First-principles data

(010) Ba6NO3F2 surface [C2/m], 5.9 Å thick layer by vdW-DF3-opt2 (remark: doubtful: it includes the strain energy of another functional's geometry) => γ_surf 0.56 J m-2
(010) Ti2Al surface [Pnma], 9.0 Å thick layer by HSEsol => density of states within about 0.2 eV of the Fermi energy 0.730 states/eV per atom